GGA-PBEsol run on Cr3 S5 Se1 V1 (No. 1) (remark: not the ground state) finished: E_f = -0.75 eV atom⁻¹
HSE run on Ag1 Ti2 Zr1 (No. 123) (remark: doubtful: it includes the strain energy of another functional's geometry) finished: E_f = 0.09 eV atom⁻¹
PET-OMat-S (machine-learned potential) run on Ag1 Al1 Ba1 (No. 129) finished: E_f = -0.20 eV atom⁻¹
HSE run on Ag2CdGeSe2S2 (C2) (remark: doubtful: it includes the strain energy of another functional's geometry) finished: E_f = -0.41 eV atom⁻¹
WC run on AlBNAs (R3m) (remark: doubtful: it includes the strain energy of another functional's geometry) finished: E_f = -0.59 eV atom⁻¹
SCAN run on Ag1 Ga3 Sr2 (No. 25) (remark: doubtful: it includes the strain energy of another functional's geometry) finished: E_f = -0.50 eV atom⁻¹
PET-OMat-S (machine-learned potential) run on Cd1 Ge4 Hg1 Pd2 Y2 (No. 21) finished: E_f = -0.48 eV atom⁻¹
r²SCAN run on CGe2Si2 (R3m) finished: E_f = 0.40 eV atom⁻¹
HSE run on Ba1 Hf1 S3 (No. 167) finished: E_f = -2.04 eV atom⁻¹
LDA run on ordered PbSi0.5Ge1.5 (No. 156) finished: E_f = 0.27 eV atom⁻¹
MS2 run on CsTlIn2Br4 (P2/m) (remark: doubtful: it includes the strain energy of another functional's geometry) finished: E_f = -0.96 eV atom⁻¹
r2SCAN+SOC run on Ac1 H1 Na1 Sb1 (No. 187) (remark: doubtful: it includes the strain energy of another functional's geometry) finished: E_f = -0.82 eV atom⁻¹
PET-OMAD-S (machine-learned potential) run on Sc1 Y2 Zn3 (No. 123) finished: E_f = -0.37 eV atom⁻¹
AM05 run on Ba1 La3 Zn2 (No. 99) finished: E_f = -0.13 eV atom⁻¹
r²SCAN run on Al6 Nb1 Ti1 (No. 65) finished: E_f = -0.46 eV atom⁻¹
HSE run on CdAlAsS (R3m) finished: E_f = -0.73 eV atom⁻¹
vdW-DF3-opt2 run on Au2 Ge1 La1 Si1 (No. 107) finished: E_f = -0.65 eV atom⁻¹
HSE run on Ba2 La1 S6 Ta1 (No. 148) finished: E_f = -1.90 eV atom⁻¹
WC run on Bi2 K1 Nb1 O6 (No. 12) (remark: doubtful: it includes the strain energy of another functional's geometry) finished: E_f = -1.84 eV atom⁻¹
MS1 run on Ge3 S1 Se2 Sn2 Te2 (No. 8) (remark: doubtful: it includes the strain energy of another functional's geometry) finished: E_f = -0.13 eV atom⁻¹
GGA-PBEsol run on Fe1 Te4 Zn3 (No. 111) finished: E_f = -0.19 eV atom⁻¹
r²SCAN run on C3 Ta1 Ti1 V1 (No. 44) finished: E_f = -0.80 eV atom⁻¹
HSE run on ordered VS1.5Te0.5 (No. 156) (remark: doubtful: it includes the strain energy of another functional's geometry) finished: E_f = -0.92 eV atom⁻¹
r2SCAN+rVV10 run on Co1 Ru1 V6 (No. 200) finished: E_f = -0.22 eV atom⁻¹